Computed values

## Ti2CoOs (Fm-3m, cubic)
DFT-r2SCAN results
maximum on-site magnetic moment: 1.46 Bohr magnetons
saturation magnetisation μ_0M_s: 0.20 T
spin polarization ratio at the Fermi energy (absolute value): 56 %
min(E_non-FM) − EFM: 28.1 meV per magnetic atom

## Mn4Se3S (Pmm2)
r2SCAN+rVV10 results
maximum on-site magnetic moment: 4.28 Bohr magnetons
saturation magnetisation μ_0M_s: 0.00 T
min(E_non-FM) − EFM: -201 meV per magnetic atom

## MnNiGaGe2 (P4/nmm, tetragonal)
DFT-r2SCAN results
maximum on-site magnetic moment: 3.70 Bohr magnetons
saturation magnetisation μ_0M_s: 0.00 T
spin polarization ratio at the Fermi energy (absolute value): 0.0 %
min(E_non-FM) − EFM: -43 meV per magnetic atom

## LiNi2FeO4 (I-4m2, tetragonal)
r2SCAN+U results
maximum on-site magnetic moment: 3.91 Bohr magnetons
saturation magnetisation μ_0M_s: 0.00 T
min(E_non-FM) − EFM: -131 meV per magnetic atom

## TiPt2Al3 (Pn-3m, cubic)
DFT-r2SCAN results
maximum on-site magnetic moment: 0.99 Bohr magnetons
saturation magnetisation μ_0M_s: 0.19 T
spin polarization ratio at the Fermi energy (absolute value): 46 %
min(E_non-FM) − EFM: 56 meV per magnetic atom

## PaPtIn (P-62m)
DFT-r2SCAN results
maximum on-site magnetic moment: 0.85 Bohr magnetons
saturation magnetisation μ_0M_s: 0.18 T
spin polarization ratio at the Fermi energy (absolute value): 53 %

## Cs9Au2 (R-3)
DFT-r2SCAN results
maximum on-site magnetic moment: 0.04 Bohr magnetons
saturation magnetisation μ_0M_s: 0.00 T
spin polarization ratio at the Fermi energy (absolute value): 0.0 %

## InCrTe3 (R3c, rhombohedral)
r2SCAN+rVV10 results
maximum on-site magnetic moment: 3.21 Bohr magnetons
saturation magnetisation μ_0M_s: 0.25 T
spin polarization ratio at the Fermi energy (absolute value): 89 %
min(E_non-FM) − EFM: 8 meV per magnetic atom

## TbMnN2 (P4/mmm)
DFT-r2SCAN results
remark: 4f moments left out
maximum on-site magnetic moment: 2.73 Bohr magnetons
saturation magnetisation μ_0M_s: 0.00 T
spin polarization ratio at the Fermi energy (absolute value): 0.0 %
min(E_non-FM) − EFM: -300 meV per magnetic atom

## Sr3InN (Pm-3m, cubic)
DFT-r2SCAN results
maximum on-site magnetic moment: 0.50 Bohr magnetons
saturation magnetisation μ_0M_s: 0.00 T
spin polarization ratio at the Fermi energy (absolute value): 0.0 %
min(E_non-FM) − EFM: -49.9 meV per magnetic atom

## La4Ge4Br (I-4m2, tetragonal)
r2SCAN+rVV10 results
remark: the magnetic order is undecided
maximum on-site magnetic moment: 0.20 Bohr magnetons
saturation magnetisation μ_0M_s: 0.06 T
spin polarization ratio at the Fermi energy (absolute value): 13 %
min(E_non-FM) − EFM: 0.0 meV per magnetic atom

## V2In7C (R-3m)
DFT-r2SCAN results
remark: the magnetic order is undecided
maximum on-site magnetic moment: 0.28 Bohr magnetons
saturation magnetisation μ_0M_s: 0.00 T
spin polarization ratio at the Fermi energy (absolute value): 0.0 %
min(E_non-FM) − EFM: -1 meV per magnetic atom